Simulation summary

r2SCAN meta-GGA gives Sr6(Te2O6)(TeO3)2Br4 (C2/m, No. 12) a theoretical energy gap of 4.14 eV.
r2SCAN+rVV10 shifted to the HSE06 gap gives RbTlIn2Br8 (I-4, No. 82) a static index of refraction (electronic only) of 1.88, an optical dielectric constant of 3.52, a n(589 nm) of 1.93, a zero-frequency electronic birefringence Δn(0) of 0.013, a 589 nm birefringence of 0.014 and a Vd of 21.
r2SCAN+rVV10 gives CaLaSb4 (Cmmm, No. 65) a D(EF) of 0.31 per eV per atom.
r2SCAN shifted to the HSE06 gap predicts that double perovskite Ca2LaNbO6 has a photon energy at which the direct absorption coefficient reaches 1 μm⁻¹ of 5.16 eV, a theoretical absorption onset relative to the band gap of 0.32 eV, a photon energy at which the direct absorption coefficient reaches 10 μm⁻¹ of 5.41 eV, a coefficient of direct absorption for 589 nm light of 0.00 per μm and an ideal PCE at 0.5 μm absorber thickness (direct transitions only) of 0.0 %.
r2SCAN+rVV10 predicts that C15H20O2 (Cc, No. 9) has a [10−1]-direction electron mass of 7.6 m0, an electron m* (∥ b) of 38 m0 and an effective mass mn* for electrons 6° away from [101] of 39 m0.
r2SCAN meta-GGA predicts that Ni9SnGe2 (P4/mmm, No. 123) has a per-atom electron population of the occupied Ge(4s) states of 1.5, an EF-referenced center of mass of the occupied Ge 4s partial DOS of -9.78 eV, a per-atom electron population of the occupied Ge(4p) states of 3.0 and an EF-referenced center of mass of the occupied Ge 4p partial DOS of -4.93 eV.
r2SCAN+rVV10 predicts that C6H12PN3 (R3m) has an effective mass of electrons in the (001) plane of 0.89 m0 and an electron effective mass along c of 0.81 m0.
r2SCAN+rVV10 gives C5H6N4O3 (P21/c, No. 14) a per-atom electron population of the occupied N(2p) states of 3.2 and a N 2p-band center vs. VBM (occupied states) of -5.96 eV.
r2SCAN meta-GGA predicts that Au6Zn2Ga (C2/m, No. 12) has a D(EF) of 0.28 per eV per atom.
r2SCAN meta-GGA predicts that CaRu2Ga2C (P4/mmm, No. 123) has a per-atom electron population of the occupied C(2p) states of 3.1 and an EF-referenced center of mass of the occupied C 2p partial DOS of -4.90 eV.
r2SCAN meta-GGA gives Rb2Zn3GeP4 (C222, No. 21) a V/N of 23.0 Å3/atom.
r2SCAN meta-GGA gives CaCu2In (Pnma) a D(EF) of 0.30 per eV per atom.